DFT results

Calculations on a 2D form of cadmium chloride CdCl2 (P-4m2, No. 115) (2L) with r2SCAN+rVV10 yield a conduction band minimum below the vacuum level of 4.34 eV.
With DFT (PBEsol), we obtain for ordered Zr0.75Ti0.25O2 (I-42m, No. 121) a maximum phonon frequency at Γ (simulation cell) of 728.2 1/cm.